LAK on r2SCAN geometries predicts that a Ga atom (bonded to 4 O; to 5 O without the defect; 2.31 Å from the defect) at an O vacancy (charge +2; the missing O was bonded to 3 In and 1 Ga; nearest metals Ga at 2.3 Å, In at 2.6 Å, In at 2.6 Å, In at 2.6 Å and Zn at 2.7 Å) in In-Ga-Zn oxide (amorphous, 4:1:1 metal atomic ratio) (remark: such values missed their lab check; a learned potential made the glass) has a quadrupole coupling C_Q of ⁷¹Ga of 18.4 MHz.
DFT (r2SCAN) predicts that a Ga atom (bonded to 5 O; 3.23 Å from the defect) at an O vacancy with one H 4.0 Å away (charge -1; as H on metal; the missing O was bonded to 2 In and 2 Zn; the metals nearest to the vacant site are Ga at 1.6 Å, In at 1.6 Å, Zn at 2.1 Å, Ga at 3.2 Å and Zn at 3.4 Å) in In-Ga-Zn oxide (amorphous, 3:1:1 metal atomic ratio) (remark: such values missed their lab check; a learned potential made the glass; it may ionize in a larger cell; metals trap two of the electrons, and in HSE06 such forms are almost never as stable as charge +1) has a quadrupole coupling C_Q of ⁷¹Ga of -15.7 MHz and a field-gradient asymmetry η of 0.68.
HSE06 on r2SCAN geometries predicts that a Ga atom (bonded to 4 O at 1.81 to 1.86 Å) in In-Ga-Zn oxide (amorphous, 3:2:1 metal atomic ratio) (pristine structure from quench run 7) (remark: such values missed their lab check; a learned potential made the glass; the sign means little, as η is near 1) has a quadrupole coupling C_Q of ⁷¹Ga of -9.1 MHz.
DFT (r2SCAN) gives a Ga atom (bonded to 4 O; 3.73 Å from the defect) at interstitial H (charge -1; as H on metal; nearest metals In at 1.8 Å, Ga at 2.3 Å, In at 2.9 Å, In at 2.9 Å and In at 3.7 Å) in In-Ga-Zn oxide (amorphous, 10:1:1 metal atomic ratio) (remark: such values missed their lab check; a learned potential made the glass; usually not the lowest form at this charge) a quadrupole coupling C_Q of ⁷¹Ga of 16.3 MHz and a field-gradient asymmetry η of 0.48.
LAK on r2SCAN geometries gives a Ga atom (bonded to 4 O; 3.78 Å from the defect) at interstitial H (charge -1; as H on metal; nearest metals In at 1.9 Å, Ga at 1.9 Å, Zn at 2.0 Å, Ga at 3.1 Å and Ga at 3.3 Å) in In-Ga-Zn oxide (amorphous, 1:3:2 metal atomic ratio) (remark: such values missed their lab check; a learned potential made the glass; usually not the lowest form at this charge) a quadrupole coupling C_Q of ⁷¹Ga of -22.7 MHz.
HSE06 on r2SCAN geometries predicts that a Ga atom (bonded to 5 O at 1.85 to 2.13 Å) in amorphous In-Ga-O with In:Ga = 2:1 (pristine structure from quench run 4) (remark: such values missed their lab check; a learned potential made the glass) has a quadrupole coupling C_Q of ⁷¹Ga of -13.8 MHz.
DFT (r2SCAN) gives a Ga atom (bonded to 5 O; 3.03 Å from the defect) at interstitial H (charge -1; as H on metal; nearest metals Ga at 1.5 Å, Zn at 2.0 Å, Ga at 3.0 Å, Ga at 3.3 Å and Ga at 3.3 Å) in amorphous Ga-Zn-O with Ga:Zn = 5:1 (remark: such values missed their lab check; a learned potential made the glass; usually not the lowest form at this charge; includes a lasting rearrangement of the glass) a quadrupole coupling C_Q of ⁷¹Ga of 7.3 MHz and a field-gradient asymmetry η of 0.28.
HSE06 on r2SCAN geometries predicts that a Ga atom (bonded to 4 O; 2.94 Å from the defect) at an O vacancy with one H 4.3 Å away (charge -1; as H on metal; the missing O was bonded to 1 In and 2 Ga; the metals nearest to the vacant site are Ga at 1.6 Å, Ga at 1.7 Å, In at 1.8 Å, Ga at 2.7 Å and Ga at 4.2 Å) in amorphous In-Ga oxide (In:Ga = 1:1) (remark: such values missed their lab check; a learned potential made the glass; metals trap two of the electrons, and in HSE06 such forms are almost never as stable as charge +1) has a quadrupole coupling C_Q of ⁷¹Ga of 10.2 MHz.
DFT (r2SCAN) predicts that a Ga atom (bonded to 5 O; to 4 O without the defect; 3.71 Å from the defect) at interstitial H (charge -1; as a hydroxyl; nearest metals Zn at 2.4 Å, Ga at 2.5 Å, Ga at 2.6 Å, Zn at 2.7 Å and Ga at 3.0 Å) in amorphous Ga-Zn-O with Ga:Zn = 1:1 (remark: such values missed their lab check; a learned potential made the glass; metals trap two of the electrons; includes a lasting rearrangement of the glass) has a quadrupole coupling C_Q of ⁷¹Ga of 12.8 MHz and a field-gradient asymmetry η of 0.83.
LAK on r2SCAN geometries gives a Ga atom (bonded to 4 O; 3.09 Å from the defect) at interstitial H (charge -1; as H on metal; nearest metals Zn at 1.6 Å, In at 2.6 Å, Zn at 2.7 Å, Ga at 3.1 Å and Zn at 3.1 Å) in In-Ga-Zn oxide (amorphous, 5:1:6 metal atomic ratio) (remark: such values missed their lab check; a learned potential made the glass; usually not the lowest form at this charge; includes a lasting rearrangement of the glass) a quadrupole coupling C_Q of ⁷¹Ga of 6.4 MHz.
HSE06 on r2SCAN geometries gives a Ga atom (bonded to 4 O at 1.81 to 1.89 Å) (the higher in coupling of 2 such) in In-Ga-Zn oxide (amorphous, 1:4:1 metal atomic ratio) (pristine structure from quench run 8) (remark: such values missed their lab check; a learned potential made the glass) a quadrupole coupling C_Q of ⁷¹Ga of -17.1 MHz.
DFT (r2SCAN) gives a Ga atom (bonded to 4 O; 2.88 Å from the defect) at interstitial H (charge -1; as a hydroxyl; nearest metals Ga at 2.4 Å, Ga at 2.4 Å, Ga at 2.9 Å, Ga at 3.3 Å and Ga at 3.4 Å) in Ga₂O₃ with an amorphous structure (remark: such values missed their lab check; a learned potential made the glass; metals trap two of the electrons; includes a lasting rearrangement of the glass) a quadrupole coupling C_Q of ⁷¹Ga of 13.8 MHz and a field-gradient asymmetry η of 0.59.
DFT (r2SCAN) gives a Ga atom (bonded to 4 O; 3.86 Å from the defect) at an O vacancy holding one H (charge +1; as H on metal; the missing O was bonded to 2 Ga and 1 Zn; nearest metals Ga at 2.1 Å, Zn at 2.3 Å, Ga at 2.4 Å, Ga at 3.0 Å and Zn at 3.2 Å) in amorphous Ga-Zn-O with Ga:Zn = 1:2 (remark: such values missed their lab check; a learned potential made the glass; includes a lasting rearrangement of the glass) a quadrupole coupling C_Q of ⁷¹Ga of 22.0 MHz and a field-gradient asymmetry η of 0.07.
DFT (r2SCAN) gives a Ga atom (bonded to 4 O; 3.09 Å from the defect) at interstitial H (charge +1; as a hydroxyl; nearest metals Ga at 2.3 Å, Zn at 2.5 Å, Zn at 2.5 Å, Ga at 2.9 Å and Ga at 3.1 Å) in amorphous Ga-Zn-O with Ga:Zn = 2:1 (remark: such values missed their lab check; a learned potential made the glass) a quadrupole coupling C_Q of ⁷¹Ga of 18.7 MHz and a field-gradient asymmetry η of 0.36.
DFT (r2SCAN) predicts that a Ga atom (bonded to 4 O; 1.38 Å from the defect) at an O vacancy (charge +2; the missing O was bonded to 3 Ga; nearest metals Ga at 1.4 Å, Ga at 2.2 Å, Ga at 2.4 Å, Ga at 3.4 Å and Ga at 3.5 Å) in amorphous In-Ga-O with In:Ga = 1:5 (remark: such values missed their lab check; a learned potential made the glass; the structure isn't a minimum in HSE06; includes a lasting rearrangement of the glass) has a quadrupole coupling C_Q of ⁷¹Ga of -14.6 MHz and a field-gradient asymmetry η of 0.32.
DFT (r2SCAN) predicts that a Ga atom (bonded to 4 O; 2.80 Å from the defect) at interstitial H (charge +1; as a hydroxyl; nearest metals Zn at 2.3 Å, Zn at 2.4 Å, Ga at 2.8 Å, Zn at 3.1 Å and Ga at 3.2 Å) in In-Ga-Zn oxide (amorphous, 1:1:2 metal atomic ratio) (remark: such values missed their lab check; a learned potential made the glass; the sign means little, as η is near 1) has a quadrupole coupling C_Q of ⁷¹Ga of 11.5 MHz and a field-gradient asymmetry η of 0.90.
LAK on r2SCAN geometries gives a Ga atom (bonded to 4 O and 1 H; to 5 O without the defect; 1.75 Å from the defect) at an O vacancy holding one H (charge -1; as H on metal; the missing O was bonded to 1 In and 3 Ga; nearest metals Ga at 1.7 Å, Ga at 1.9 Å, Ga at 2.2 Å, In at 2.5 Å and Ga at 3.4 Å) in amorphous In-Ga-O with In:Ga = 1:2 (remark: such values missed their lab check; a learned potential made the glass; it may ionize in a larger cell; metals trap two of the electrons, and in HSE06 such forms are almost never as stable as charge +1) a quadrupole coupling C_Q of ⁷¹Ga of -8.9 MHz.
HSE06 on r2SCAN geometries gives a Ga atom (bonded to 5 O at 1.85 to 2.21 Å) in amorphous Ga-Zn-O with Ga:Zn = 1:5 (pristine structure from quench run 6) (remark: such values missed their lab check; a learned potential made the glass) a quadrupole coupling C_Q of ⁷¹Ga of 15.7 MHz.
DFT (r2SCAN) predicts that a Ga atom (bonded to 4 O; 2.91 Å from the defect) at interstitial H (charge +1; as a hydroxyl; nearest metals Ga at 2.2 Å, Zn at 2.4 Å, Zn at 2.6 Å, Ga at 2.9 Å and In at 2.9 Å) in amorphous In-Ga-Zn oxide (In:Ga:Zn = 2:1:3) (remark: such values missed their lab check; a learned potential made the glass) has a quadrupole coupling C_Q of ⁷¹Ga of 16.0 MHz and a field-gradient asymmetry η of 0.55.
DFT (r2SCAN) gives a Ga atom (bonded to 4 O at 1.82 to 1.89 Å) in amorphous In-Ga-O with In:Ga = 3:1 (pristine structure from quench run 8) (remark: such values missed their lab check; a learned potential made the glass) a quadrupole coupling C_Q of ⁷¹Ga of -21.0 MHz and a field-gradient asymmetry η of 0.71.
HSE06 on r2SCAN geometries gives a Ga atom (bonded to 4 O at 1.82 to 1.90 Å) in In-Ga-Zn oxide (amorphous, 1:3:6 metal atomic ratio) (pristine structure from quench run 6) (remark: such values missed their lab check; a learned potential made the glass; the sign means little, as η is near 1) a quadrupole coupling C_Q of ⁷¹Ga of -11.2 MHz.
DFT (r2SCAN) gives a Ga atom (bonded to 4 O; 3.91 Å from the defect) at an O vacancy (charge +2; the missing O was bonded to 1 In, 1 Ga and 1 Zn; nearest metals In at 2.1 Å, Zn at 2.3 Å, Ga at 2.6 Å, Ga at 3.7 Å and Ga at 3.9 Å) in In-Ga-Zn oxide (amorphous, 1:2:1 metal atomic ratio) (remark: such values missed their lab check; a learned potential made the glass) a quadrupole coupling C_Q of ⁷¹Ga of -13.4 MHz and a field-gradient asymmetry η of 0.52.
DFT (r2SCAN) gives a Ga atom (bonded to 4 O; 3.25 Å from the defect) at an O vacancy with one H 3.1 Å away (charge -1; as H on metal; the missing O was bonded to 1 Ga and 2 Zn; the metals nearest to the vacant site are Zn at 1.6 Å, Ga at 1.6 Å, Zn at 2.2 Å, Zn at 2.6 Å and In at 3.3 Å) in In-Ga-Zn oxide (amorphous, 2:1:1 metal atomic ratio) (remark: such values missed their lab check; a learned potential made the glass; the structure isn't a minimum in HSE06; it may ionize in a larger cell; metals trap two of the electrons, and in HSE06 such forms are almost never as stable as charge +1; the sign means little, as η is near 1) a quadrupole coupling C_Q of ⁷¹Ga of 9.8 MHz and a field-gradient asymmetry η of 0.92.
LAK on r2SCAN geometries predicts that a Ga atom (bonded to 4 O; 3.24 Å from the defect) at an O vacancy with one H 3.5 Å away (charge -1; as H on metal; the missing O was bonded to 1 In, 1 Ga and 1 Zn; the metals nearest to the vacant site are Zn at 1.7 Å, In at 1.9 Å, In at 2.4 Å, Zn at 3.3 Å and In at 3.4 Å) in In-Ga-Zn oxide (amorphous, 2:1:2 metal atomic ratio) (remark: such values missed their lab check; a learned potential made the glass; it may ionize in a larger cell; metals trap two of the electrons, and in HSE06 such forms are almost never as stable as charge +1) has a quadrupole coupling C_Q of ⁷¹Ga of -12.9 MHz.